Simulation summary

[DFT-HSE06] tetragonal TiGeO4 (space group I4_1/a): theoretical VBM–CBM gap = 4.31 eV
[DFT-HSE06] orthorhombic strontium oxide (SrO2) (space group Cmcm), on the lattice of CaO2: theoretical VBM–CBM gap = 4.86 eV
[DFT (LDA)] tetragonal rubidium sodium sulfide (RbNaS) (space group P4/nmm), +1% uniaxial strain along [001], other dimensions held: theoretical VBM–CBM gap = 2.31 eV
[DD-RSH-CAM] monoclinic barium lanthanum niobium oxide (Ba2LaNbO6) (space group C2/m): theoretical VBM–CBM gap = 5.78 eV
[DFT-HSE06] monoclinic ordered Sc0.25In0.25Al0.5N (space group C2/m): theoretical VBM–CBM gap = 3.19 eV
[DFT-HSE06] cubic Na3AsS4 (space group I-43m): theoretical VBM–CBM gap = 2.85 eV
[HISS] cubic niobium antimonide (NbSb) (space group P2_13): theoretical VBM–CBM gap = 0.00 eV
[DFT (LDA)] orthorhombic intermetallic LaGa2Al2 (space group Fmmm): theoretical VBM–CBM gap = 0.00 eV
[HSE12s] cubic intermetallic ZrIrLiAl (space group F-43m), on the lattice of ZrIrCuAl: theoretical VBM–CBM gap = 0.00 eV
[DFT-HSE06] rhombohedral ordered Sc0.4In0.4Al0.2N (space group R-3m): theoretical VBM–CBM gap = 2.59 eV
[r2SCAN+rVV10] trigonal Mo2CrS2Se4 (space group P3m1), -1% biaxial strain in the (0001) plane (remark: not the ground state; doubtful: the gap is so narrow that the bands may be crossed or inverted): theoretical VBM–CBM gap = 0.02 eV
[GW (G0W0 from HSE06)] tetragonal potassium tantalum arsenide (KTaAs2) (space group I-42d), -0.8% biaxial strain in the (001) plane: theoretical VBM–CBM gap = 1.08 eV
[HSE06+D3] monoclinic BiSeBr (space group P2_1/m), +2.25% shear strain between [010] and [100]: theoretical VBM–CBM gap = 1.93 eV [measured: unstrained BiSeBr (Pnma): optical gap 1.54 eV (light polarised E perpendicular to c)]
[CAM-B3LYP] cubic intermetallic MgZrIrAl (space group F-43m), on the lattice of MgZrIrIn: theoretical VBM–CBM gap = 3.48 eV
[DFT-HSE06] trigonal Sn2Ge9Si (space group P3m1): theoretical VBM–CBM gap = 0.00 eV
[BEEF-vdW] rhombohedral Ba2SrH3O3Br3 (space group R3), -1% uniaxial strain along [11-20]: theoretical VBM–CBM gap = 4.44 eV